Computed values

r²SCAN run on calcium lead telluride (CaPb2Te3), slab cut parallel to the (010) plane, ~10 Å thick, outermost Ca replaced by Zn finished: electron affinity = 4.42 eV
GGA-PBEsol run on rutile-type SiO2, (100) surface, 8.4 Å thick film finished: electron affinity = 3.95 eV; vs measured: SiO2 (amorphous): electron affinity = 0.9 eV (298 K)